Simulation summary

## dried amorphous SiO2, with strained, exposed Si and 1.4 free OH per nm², surface O atom (bonded to 2 Si, and to Zr of the adsorbate; 0.6 Å below the adsorbate-free surface's top heavy atom) beside intact adsorbed Zr(NEtMe)4, coverage 0.69 per nm²
r2SCAN+rVV10 results
remark: one small patch, and a learned potential made the glass; the surface is metastable, as it has a lower form; at best metastable, as a reacted form is lower
shortest bond length O-Si: 1.63 Å
longest bond length O-Si: 1.90 Å
bond length O-Zr (to the adsorbate): 2.36 Å